DFT results

compound; case; method; remark; activation barrier from the adsorbed reactant [eV]; reverse activation barrier from the separately adsorbed products [eV]; energy of the transition state less that on the clean surface, both relative to the gas [eV]
the reaction SiH3CH3* → SiH2CH3* + H* on Si-terminated CoSi2(111) precovered with 1.8 PF3 per nm²; 1.12 nm² cell; r²SCAN+rVV10//rev-vdW-DF2; the same calculation in rev-vdW-DF2 missed its lab check on clean surfaces' barriers; 0.33; 1.58; 0.05